First-principles data

* Zn₁₅Sn₁₆GeO₄₈ (R3, rhombohedral): r2SCANh calculated energy gap including spin-orbit interaction 1.23 eV, density 6.88 g/cm3, energy above the convex hull of competing phases 64 meV atom⁻¹
* Sr₁₄Ni₇O₂₇ (P3, trigonal): r2SCAN average volume per atom 13 Å³ per atom
* Ba2IrNbO6 (Fm-3m): r2SCAN bulk elastic modulus 186 GPa
* Cs₄NdH₂S₂ (P3̄m1, trigonal): r2SCAN+U+rVV10 density 3.81 g/cm3, energy above the convex hull of competing phases 61 meV atom⁻¹, density of states at the Fermi level 0.26 per eV per atom
* TaW₅Si₂ (Pmma, orthorhombic): r2SCAN average volume per atom 15 Å³ per atom
* Nb₄AsSe (Pmma, orthorhombic): r2SCAN+rVV10 average volume per atom 18 Å³ per atom
* Sn(PO4)F (C2/c): r2SCAN formation enthalpy -2.3 eV per atom
* Sc₅Bi₃ (P6₃/mcm, hexagonal): HSE06 calculated bandgap energy 0.0 eV
* Ba₂NiNbO₆ (R3̄m, rhombohedral): r2SCAN+U average volume per atom 13 Å³ per atom
* (011)-oriented Nb₄PtZn₂ surface (Cmmm, orthorhombic): r2SCAN work function φ 4.1 eV
* Li₃Ag₁₅SbBr₁₇ (P31m, trigonal): r2SCAN+D4 (remark: the magnetic order is undecided) maximum on-site magnetic moment 0.37 Bohr magnetons, volume magnetization μ0M 0.02 T, magnitude of the spin polarization at the Fermi level 90 %
* Ca₃Hf₂O₇ (Cmc2₁, orthorhombic): r2SCAN net magnetization 0.0 μB/atom
* Bi6Al5IrTe6O36 (P321), (11-21) surface: r2SCAN (remark: may be polar) surface energy 1.1 J/m²
* Sc₂ZrN₂ (Immm, orthorhombic): r2SCAN bulk elastic modulus 163 GPa
* YPt12Zn3 (Im-3m), (321) surface: r2SCAN surface energy 1.8 J/m²
* Be₂SeS (P6₃mc, hexagonal): HSE06 hole Fermi surface complexity factor (HSE06) 1.1, smallest eigenvalue of the HSE06 hole effective mass tensor 0.42 m₀, HSE06 hole effective mass along the heaviest direction 1.78 m₀, min[E_VB1(k) − E_VB2(k)] for the top two valence bands near the VBM (HSE06) 0.09 eV, assured valence-band Fermi surface complexity factor Nv*K* from HSE06 1.1, assured m*_DOS,h (HSE06) 0.61 m₀
* Sc₄N₃H₃ (C2/m, monoclinic): r2SCAN density 3.40 g/cm3, energy above the convex hull of competing phases 165 meV atom⁻¹, cohesive energy 5.13 eV per atom
* (001)-oriented MnFe₆Co₄Al surface (Pmma, orthorhombic): r2SCAN H adsorption energy (r2SCAN) 0.01 eV, N adsorption energy (r2SCAN) -1.21 eV, hydrogen adsorption energy minus nitrogen adsorption energy with the r2SCAN meta-GGA functional 1.21 eV
* FeV₃N₄ (Cm, monoclinic): r2SCAN formation enthalpy -0.9 eV per atom
* LiSr₂SiH (P6₃/mmc, hexagonal): HSEsol calculated bandgap energy 1.1 eV
* BaCa2Ru2O7 (P42/mnm): r2SCAN+rVV10 density 5.81 g/cm3, energy above the convex hull of competing phases 52 meV atom⁻¹, cohesive energy 5.61 eV per atom, density of states at the Fermi level 0.21 per eV per atom
* Cs₂AgYCl₆ (Fm3̄m, cubic): HSE06 calculated minimum vertical gap between the valence and conduction bands 5.70 eV
* KHTe2O6F2 (P1): HSE06 calculated bandgap energy 3.5 eV
* RbErS₂ (R3̄m, rhombohedral): HSE06 (remark: 4f levels left out) calculated bandgap energy 3.3 eV